First-principles data

amorphous In-Ga-Zn-O (In:Ga:Zn = 2:3:1), O atom (bonded to 1 In and 2 Ga; 2.98 Å from the defect) at an O vacancy (charge 0; the missing O was bonded to 1 In and 2 Ga; nearest metals Ga at 1.7 Å, Ga at 1.8 Å, In at 2.6 Å, In at 3.2 Å and Zn at 3.5 Å) by LAK on r²SCAN geometries (remark: such values missed their lab check; a learned potential made the glass) => quadrupole coupling C_Q of ¹⁷O 3.90 MHz
amorphous In-Ga-Zn oxide (In:Ga:Zn = 2:1:2), O atom (bonded to 2 In and 1 Zn at 1.98 to 2.09 Å), defect-free, quenched sample 7 by r2SCAN meta-GGA (remark: such values missed their lab check; a learned potential made the glass) => quadrupole coupling C_Q of ¹⁷O 4.27 MHz, field-gradient asymmetry η 0.45
a-In-Zn-O (cation ratio In:Zn = 1:5), O atom (bonded to 1 In and 3 Zn; 3.64 Å from the defect) at interstitial H (charge -1; as a hydroxyl; nearest metals Zn at 2.4 Å, Zn at 2.5 Å, Zn at 2.7 Å, Zn at 2.8 Å and In at 2.8 Å) by HSE06 on r²SCAN geometries (remark: such values missed their lab check; a learned potential made the glass; it may ionize in a larger cell; metals trap two of the electrons, and in HSE06 such forms are almost never as stable as charge +1; includes a lasting rearrangement of the glass) => quadrupole coupling C_Q of ¹⁷O 3.51 MHz
amorphous In-Ga-Zn-O (In:Ga:Zn = 1:3:6), O atom (bonded to 1 In and 2 Ga; 3.82 Å from the defect) at an O vacancy holding one H (charge +1; as H on metal; the missing O was bonded to 1 Ga and 3 Zn; nearest metals Zn at 1.6 Å, Ga at 2.3 Å, Zn at 2.5 Å, Ga at 3.0 Å and Zn at 3.2 Å) by LAK on r²SCAN geometries (remark: such values missed their lab check; a learned potential made the glass) => quadrupole coupling C_Q of ¹⁷O 4.50 MHz
a-Ga-Zn-O (cation ratio Ga:Zn = 1:1), O atom (bonded to 2 Ga and 1 Zn; 3.36 Å from the defect) at an O vacancy (charge 0; the missing O was bonded to 1 Ga and 3 Zn; nearest metals Zn at 1.4 Å, Zn at 1.8 Å, Zn at 2.1 Å, Ga at 2.2 Å and Ga at 3.5 Å) by r2SCAN meta-GGA (remark: such values missed their lab check; a learned potential made the glass; the sign means little, as η is near 1) => quadrupole coupling C_Q of ¹⁷O 4.62 MHz, field-gradient asymmetry η 0.92
a-Ga-Zn-O (cation ratio Ga:Zn = 2:1), O atom (bonded to 2 Ga and 1 Zn at 1.81 to 2.00 Å), undefected host, quenched structure no. 6 by HSE06 on r²SCAN geometries (remark: such values missed their lab check; a learned potential made the glass) => quadrupole coupling C_Q of ¹⁷O 4.93 MHz
amorphous In-Ga-Zn-O (In:Ga:Zn = 1:4:1), O atom (bonded to 2 Ga and 1 Zn at 1.88 to 1.90 Å), undefected host, quenched structure no. 5 by r2SCAN meta-GGA (remark: such values missed their lab check; a learned potential made the glass) => quadrupole coupling C_Q of ¹⁷O 3.75 MHz, field-gradient asymmetry η 0.22
amorphous In-Ga-Zn-O (In:Ga:Zn = 1:2:1), O atom (bonded to 1 In, 1 Ga and 2 Zn; to 1 In, 1 Ga and 1 Zn without the defect; 3.97 Å from the defect) at interstitial H (charge +1; as a hydroxyl; nearest metals Ga at 2.5 Å, Ga at 2.5 Å, Zn at 2.9 Å, In at 3.0 Å and In at 4.0 Å) by LAK on r²SCAN geometries (remark: such values missed their lab check; a learned potential made the glass; includes a lasting rearrangement of the glass) => quadrupole coupling C_Q of ¹⁷O -2.47 MHz
amorphous In-Ga oxide (In:Ga = 1:1), O atom (bonded to 3 In and 1 Ga; 3.00 Å from the defect) at interstitial H (charge -1; as a hydroxyl; nearest metals In at 2.4 Å, Ga at 2.6 Å, In at 2.8 Å, Ga at 3.1 Å and Ga at 3.3 Å) by LAK on r²SCAN geometries (remark: such values missed their lab check; a learned potential made the glass; metals trap two of the electrons, and in HSE06 such forms are almost never as stable as charge +1) => quadrupole coupling C_Q of ¹⁷O -2.04 MHz
In2O3 with an amorphous structure, O atom (bonded to 4 In; 3.38 Å from the defect) at an O vacancy with one H 2.5 Å away (charge -1; as H on metal; the missing O was bonded to 3 In; the metals nearest to the vacant site are In at 1.7 Å, In at 2.0 Å, In at 2.5 Å, In at 3.3 Å and In at 4.0 Å) by LAK on r²SCAN geometries (remark: such values missed their lab check; a learned potential made the glass; it may ionize in a larger cell; metals trap two of the electrons, and in HSE06 such forms are almost never as stable as charge +1) => quadrupole coupling C_Q of ¹⁷O 2.19 MHz
InGaZnO4 in a low-density amorphous state at 5.24 g/cm³, O atom (bonded to 1 In and 2 Ga; 2.88 Å from the defect) at an O vacancy with one H 2.3 Å away (charge +1; as H on metal; the missing O was bonded to 1 In, 1 Ga and 1 Zn; the metals nearest to the vacant site are In at 2.1 Å, Zn at 2.4 Å, Ga at 3.3 Å, In at 3.5 Å and Zn at 3.7 Å) by LAK on r²SCAN geometries (remark: such values missed their lab check; a learned potential made the glass; includes a lasting rearrangement of the glass) => quadrupole coupling C_Q of ¹⁷O 4.81 MHz
amorphous In-Ga oxide (In:Ga = 3:1), O atom (bonded to 2 In and 1 Ga at 1.85 to 2.07 Å), defect-free, quenched sample 8 by HSE06 on r²SCAN geometries (remark: such values missed their lab check; a learned potential made the glass) => quadrupole coupling C_Q of ¹⁷O 4.46 MHz
amorphous In-Ga-Zn-O (In:Ga:Zn = 3:1:1), O atom (bonded to 2 In, 1 Ga and 1 Zn at 1.92 to 2.31 Å), undefected host, quenched structure no. 7 by HSE06 on r²SCAN geometries (remark: such values missed their lab check; a learned potential made the glass) => quadrupole coupling C_Q of ¹⁷O 2.08 MHz
amorphous In-Ga-Zn-O (In:Ga:Zn = 1:3:2), O atom (bonded to 2 Ga and 1 Zn; 2.42 Å from the defect) at an O vacancy with one H 2.5 Å away (charge -1; as H on metal; the missing O was bonded to 2 In, 1 Ga and 1 Zn; the metals nearest to the vacant site are In at 1.8 Å, In at 1.9 Å, Ga at 2.3 Å, Zn at 2.5 Å and Zn at 3.7 Å) by HSE06 on r²SCAN geometries (remark: such values missed their lab check; a learned potential made the glass; metals trap two of the electrons, and in HSE06 such forms are almost never as stable as charge +1) => quadrupole coupling C_Q of ¹⁷O 5.47 MHz
a-In-Zn-O (cation ratio In:Zn = 2:1), O atom (bonded to 4 In at 2.19 to 2.39 Å), undefected host, quenched structure no. 3 by r2SCAN meta-GGA (remark: such values missed their lab check; a learned potential made the glass) => quadrupole coupling C_Q of ¹⁷O -3.03 MHz, field-gradient asymmetry η 0.79
amorphous Ga-Zn oxide (Ga:Zn = 1:5), O atom (bonded to 1 Ga and 2 Zn; 1.76 Å from the defect) at interstitial H (charge +1; as a hydroxyl; nearest metals Zn at 2.4 Å, Ga at 2.5 Å, Zn at 2.6 Å, Zn at 2.6 Å and Zn at 2.8 Å) by r2SCAN meta-GGA (remark: such values missed their lab check; a learned potential made the glass; includes a lasting rearrangement of the glass) => quadrupole coupling C_Q of ¹⁷O 3.82 MHz, field-gradient asymmetry η 0.26
amorphous In-Ga-Zn-O (In:Ga:Zn = 1:1:2), O atom (bonded to 1 In, 1 Ga and 1 Zn; 2.97 Å from the defect) at an O vacancy holding two H (charge +2; as one H on metal and a hydroxyl; the missing O was bonded to 1 In, 1 Ga and 2 Zn; nearest metals Zn at 2.0 Å, Zn at 2.0 Å, In at 2.2 Å, Ga at 2.4 Å and Zn at 3.4 Å) by HSE06 on r²SCAN geometries (remark: such values missed their lab check; a learned potential made the glass) => quadrupole coupling C_Q of ¹⁷O 5.56 MHz
Ga2O3 with an amorphous structure, O atom (bonded to 3 Ga; 3.52 Å from the defect) at interstitial H (charge -1; as a hydroxyl; nearest metals Ga at 2.4 Å, Ga at 2.4 Å, Ga at 2.6 Å, Ga at 2.6 Å and Ga at 2.6 Å) by r2SCAN meta-GGA (remark: such values missed their lab check; a learned potential made the glass; metals trap two of the electrons; includes a lasting rearrangement of the glass) => quadrupole coupling C_Q of ¹⁷O 6.74 MHz, field-gradient asymmetry η 0.27
amorphous In-Ga-Zn oxide (In:Ga:Zn = 2:1:3), O atom (bonded to 1 In and 4 Zn; 2.83 Å from the defect) at interstitial H (charge -1; as H on metal; nearest metals Zn at 1.7 Å, Zn at 1.9 Å, Zn at 2.5 Å, Zn at 2.8 Å and Zn at 3.1 Å) by LAK on r²SCAN geometries (remark: such values missed their lab check; a learned potential made the glass; usually not the lowest form at this charge; includes a lasting rearrangement of the glass) => quadrupole coupling C_Q of ¹⁷O 1.67 MHz
amorphous In-Ga-Zn-O (In:Ga:Zn = 3:2:1), O atom (bonded to 1 In and 3 Ga; to 1 In and 2 Ga without the defect; 3.87 Å from the defect) at interstitial H (charge -1; as H on metal; nearest metals In at 1.8 Å, Ga at 2.0 Å, Zn at 2.0 Å, Ga at 2.8 Å and Ga at 3.1 Å) by HSE06 on r²SCAN geometries (remark: such values missed their lab check; a learned potential made the glass; usually not the lowest form at this charge) => quadrupole coupling C_Q of ¹⁷O -3.59 MHz
a-Ga-Zn-O (cation ratio Ga:Zn = 1:2), O atom (bonded to 1 Ga and 3 Zn; to 1 Ga and 2 Zn without the defect; 3.01 Å from the defect) at interstitial H (charge -1; as a hydroxyl; nearest metals Zn at 2.4 Å, Zn at 2.4 Å, Zn at 2.7 Å, Zn at 2.9 Å and Ga at 3.3 Å) by r2SCAN meta-GGA (remark: such values missed their lab check; a learned potential made the glass; metals trap two of the electrons, and in HSE06 such forms are almost never as stable as charge +1; includes a lasting rearrangement of the glass) => quadrupole coupling C_Q of ¹⁷O 3.21 MHz, field-gradient asymmetry η 0.70
a-In-Ga-O (cation ratio In:Ga = 1:2), O atom (bonded to 4 In; 3.77 Å from the defect) at interstitial H (charge +1; as a hydroxyl; nearest metals Ga at 2.4 Å, In at 2.8 Å, Ga at 2.8 Å, In at 3.0 Å and Ga at 3.1 Å) by r2SCAN meta-GGA (remark: such values missed their lab check; a learned potential made the glass) => quadrupole coupling C_Q of ¹⁷O 4.39 MHz, field-gradient asymmetry η 0.17
amorphous In-Zn oxide (In:Zn = 1:2), O atom (bonded to 2 In and 3 Zn at 1.97 to 2.53 Å), defect-free, quenched sample 7 by HSE06 on r²SCAN geometries (remark: such values missed their lab check; a learned potential made the glass) => quadrupole coupling C_Q of ¹⁷O -2.53 MHz
a-Ga-Zn-O (cation ratio Ga:Zn = 5:1), O atom (bonded to 2 Ga and 1 Zn; 2.93 Å from the defect) at two interstitial H from a split H2 (charge 0; as one H on metal and a hydroxyl; the metals nearest to either H are Ga at 1.6 Å, Ga at 2.4 Å, Ga at 2.5 Å, Zn at 2.8 Å and Ga at 3.0 Å) by LAK on r²SCAN geometries (remark: such values missed their lab check; a learned potential made the glass) => quadrupole coupling C_Q of ¹⁷O 4.11 MHz
amorphous In-Ga oxide (In:Ga = 2:1), O atom (bonded to 2 In and 2 Ga; 3.93 Å from the defect) at interstitial H (charge -1; as a hydroxyl; nearest metals In at 2.5 Å, Ga at 2.7 Å, In at 2.8 Å, In at 2.8 Å and Ga at 2.9 Å) by LAK on r²SCAN geometries (remark: such values missed their lab check; a learned potential made the glass; it may ionize in a larger cell; metals trap two of the electrons, and in HSE06 such forms are almost never as stable as charge +1; includes a lasting rearrangement of the glass) => quadrupole coupling C_Q of ¹⁷O -2.15 MHz
a-In-Zn-O (cation ratio In:Zn = 5:1), O atom (bonded to 3 In and 1 Zn; 3.67 Å from the defect) at an O vacancy holding one H (charge -1; as H on metal; the missing O was bonded to 3 In; nearest metals In at 1.7 Å, In at 2.0 Å, In at 2.3 Å, In at 2.9 Å and Zn at 3.4 Å) by LAK on r²SCAN geometries (remark: such values missed their lab check; a learned potential made the glass; the structure isn't a minimum in HSE06; it may ionize in a larger cell; metals trap two of the electrons, and in HSE06 such forms are almost never as stable as charge +1; the sign means little, as η is near 1) => quadrupole coupling C_Q of ¹⁷O -1.93 MHz
a-In-Zn-O (cation ratio In:Zn = 1:1), O atom (bonded to 1 In and 3 Zn; 2.59 Å from the defect) at an O vacancy with one H 2.2 Å away (charge -1; as H on metal; the missing O was bonded to 2 In and 1 Zn; the metals nearest to the vacant site are Zn at 1.7 Å, In at 1.7 Å, In at 1.9 Å, Zn at 3.1 Å and Zn at 3.5 Å) by HSE06 on r²SCAN geometries (remark: such values missed their lab check; a learned potential made the glass; it may ionize in a larger cell; metals trap two of the electrons, and in HSE06 such forms are almost never as stable as charge +1) => quadrupole coupling C_Q of ¹⁷O 3.88 MHz
amorphous In-Ga-Zn-O (In:Ga:Zn = 1:1:4), O atom (bonded to 1 In, 1 Ga and 2 Zn; 2.47 Å from the defect) at an O vacancy holding one H (charge +1; as H on metal; the missing O was bonded to 2 Ga and 2 Zn; nearest metals Ga at 1.8 Å, Ga at 1.9 Å, Zn at 2.5 Å, Zn at 2.7 Å and Zn at 3.3 Å) by LAK on r²SCAN geometries (remark: such values missed their lab check; a learned potential made the glass; includes a lasting rearrangement of the glass) => quadrupole coupling C_Q of ¹⁷O -2.47 MHz
amorphous In-Ga-Zn-O (In:Ga:Zn = 2:1:1), O atom (bonded to 3 In and 1 Ga; 3.38 Å from the defect) at an O vacancy holding one H (charge -1; as H on metal; the missing O was bonded to 3 In and 1 Zn; nearest metals Zn at 1.7 Å, In at 1.9 Å, In at 2.0 Å, In at 2.4 Å and Ga at 3.7 Å) by r2SCAN meta-GGA (remark: such values missed their lab check; a learned potential made the glass; it may ionize in a larger cell; metals trap two of the electrons, and in HSE06 such forms are almost never as stable as charge +1) => quadrupole coupling C_Q of ¹⁷O -2.09 MHz, field-gradient asymmetry η 0.30
a-In-Ga-O (cation ratio In:Ga = 1:5), O atom (bonded to 3 Ga; 2.72 Å from the defect) at an O vacancy holding two H (charge +2; as one H on metal and a hydroxyl; the missing O was bonded to 3 Ga; nearest metals Ga at 1.9 Å, Ga at 1.9 Å, Ga at 3.1 Å, Ga at 3.8 Å and Ga at 3.9 Å) by LAK on r²SCAN geometries (remark: such values missed their lab check; a learned potential made the glass) => quadrupole coupling C_Q of ¹⁷O 5.55 MHz